| Compound | Space group | System | Functional | Remark | Lowest optical phonon frequency at Γ (imaginary shown as negative) [cm-1] |
|---|---|---|---|---|---|
| HfSi3C2Ge2 | P-4m2 | - | SevenNet-l3i5 (machine-learned potential) | - | 30.84 |
| orthorhombic TiNbRh6Ga4 | Cmmm | - | PET-MAD-S 1.6 (machine-learned potential) | - | 67.65 |
| tetragonal Ni2Pd2SbAs | P4mm | - | SevenNet-l3i5 (machine-learned potential) | - | 35.17 |
| triclinic C10H12O8 | P-1 | P = 1.5 GPa | rVV10 | - | 60.50 |
| cubic RbKZnTe | F-43m | - | HSE06 hybrid DFT | - | 52.50 |
| trigonal HfAl2C2 | P3m1 | - | PET-OMat-S (machine-learned potential) | - | -42.57 |
| tetragonal In4BiTe3 | I4/mmm | - | PET-MAD-S 1.6 (machine-learned potential) | - | 26.22 |
| tetragonal Ca3SbBrCl2 | P4/mmm | - | BEEF-vdW | - | 43.96 |
| orthorhombic Mg3In2Ga3 | Immm | - | PET-OMAD-S (machine-learned potential) | - | 36.54 |
| PtMoS4 | C2/m | - | GFN1-xTB (tight binding) | doubtful: it relaxed to a cell whose proportions differ from the given one's by over 8% | -193.4 |
| Mg3Pt2In2 | R-3m | - | DFT (PBEsol) | - | 53.97 |
| cubic Si3Bi4 | P-43m | - | DFT (PBEsol) | - | 36.85 |